* the reaction Si(CH3)2(CHCH2)* → Si(CH3)(CHCH2)* + CH3* on Al-terminated θ-CuAl2(001): harmonic transition-state theory on optB88-vdW//rev-vdW-DF2 (remark: the same calculation in rev-vdW-DF2 missed its lab check on barriers) log₁₀ of the forward rate constant kf (s⁻¹) at 200 °C 2.0, log₁₀ of the forward rate constant kf (s⁻¹) at 300 °C 3.9, log₁₀ of the forward rate constant kf (s⁻¹) at 400 °C 5.3, lg(k_rev/s⁻¹) at 300 °C, site-normalised, unit coverages 2.3
* elementary step O₂* → 2O* on the Cu(111) surface: harmonic transition-state theory on optB88-vdW//rev-vdW-DF2 (remark: the same calculation in rev-vdW-DF2 missed its lab check on barriers) log₁₀ of the forward rate constant kf (s⁻¹) at 200 °C 12.4, log₁₀ of the forward rate constant kf (s⁻¹) at 300 °C 12.5, log₁₀ of the forward rate constant kf (s⁻¹) at 400 °C 12.6, lg(k_rev/s⁻¹) at 300 °C, site-normalised, unit coverages -8.7, log₁₀ of the surface reaction probability per collision from the gas phase at 300 °C 0.0